Within r2SCAN meta-GGA, an In atom (bonded to 6 O; 2.74 Å from the defect) at interstitial H (charge -1; as a hydroxyl; nearest metals In at 2.6 Å, Zn at 2.6 Å, Ga at 2.7 Å, In at 2.7 Å and In at 2.7 Å) in a-InGaZnO<sub>4</sub> (remark: such values missed their lab check, which had only other elements; a learned potential made the glass; metals trap two of the electrons, and in HSE06 such forms are almost never as stable as charge +1) is found to have a nuclear quadrupole interaction constant C_Q(¹¹⁵In) of -192 MHz and an electric-field-gradient (EFG) asymmetry η of 0.14.